formula & space group & system & theory & formation energy per atom [eV/atom] & expt. \\
\hline
SrEuCo4As4 & Cmmm & - & DFT-r2SCAN & -0.6 & - \\
In(OH)$_3$ & R3c & - & DFT-r2SCAN & -1.3 & In(OH)3 (Im-3): formation enthalpy -895 kJ/mol (298 K) \\
BaRhSi & P2$_1$3 & - & r2SCAN+rVV10 & -0.7 & - \\
Fe3CuN & Pm-3m & - & DFT-r2SCAN & 0.0 & - \\
Li$_3$Mn$_2$ReO$_6$ & C2/m & - & r2SCAN+U & -2.0 & - \\
alpha-BeSO$_4$ & - & - & r2SCAN+rVV10 & -2.0 & formation enthalpy -1200.8 kJ/mol (tetragonal, 298 K) \\
CsTaS$_3$ & Cmc2$_1$ & - & DFT-PBE & -1.2 & - \\
Li$_2$FeSbO$_6$ & R3 & - & DFT-PBE & -1.4 & - \\
Ta$_2$Fe & I4/mcm & treated as non-magnetic & DFT-r2SCAN & 0.0 & - \\
Ba2P2PoS5 & P-1 & - & r2SCAN+rVV10 & -1.3 & - \\
EuSe2 & I4/mcm & - & r2SCAN+rVV10 & -1.6 & - \\
Lu$_2$O(SeO$_3$)$_2$ & P4$_2$/ncm & - & DFT-HSE06 & -2.2 & - \\